DFT results

[vdW-DF-C09] InF3 in Pm-3m, cubic: energy relative to the R-3c phase = 83.18 meV atom⁻¹
[WC] LaCuO3 in Pm-3m, cubic, P4/mmm symmetry prior to optimization (remark: doubtful: it includes the strain energy of another functional's geometry): energy relative to the R-3c phase = 18.30 meV atom⁻¹
[DFT (PBE)] rhombohedral LiNbO3 in R3c, rhombohedral, R3c symmetry prior to optimization: energy relative to the R-3c phase = -29.83 meV atom⁻¹
[PBEsol+D3] cubic perovskite LaAlO3 (remark: doubtful: it includes the strain energy of another functional's geometry): energy relative to the R-3c phase = 0.17 meV atom⁻¹